Simulation summary

| crystal | symmetry | functional | net magnetic moment [μB/atom] |
|---|---|---|---|
| monoclinic K3MnS3 | P21/c | r²SCAN+rVV10 | 0.00 |
| orthorhombic MoCrCo | Imma | r2SCAN meta-GGA | 0.00 |
| monoclinic Ca2CoIrO6 | P21/c | r²SCAN+U | 0.00 |
| monoclinic V5Ni7 | C2/m | r2SCAN meta-GGA | 0.00 |
| Li3LaNp2S6 | C2/m | r2SCAN meta-GGA | 0.00 |
| ScZr2Fe3 | P4/mmm | r2SCAN meta-GGA | 0.00 |
| orthorhombic CaFe2PN | Cmcm | r2SCAN meta-GGA | 0.00 |
| MnPt6Al5 | C2/m | r2SCAN meta-GGA | 0.00 |
| tetragonal MgCoPd6 | P4/mmm | r2SCAN meta-GGA | 0.41 |
| rhombohedral BaPuCl6 | R-3 | r²SCAN+rVV10 | 0.50 |
| trigonal RbPuVCl6 | P-31c | r²SCAN+U | 0.00 |
| Mn2Co2Ir2AlSi | P-4m2 | r2SCAN meta-GGA | 1.13 |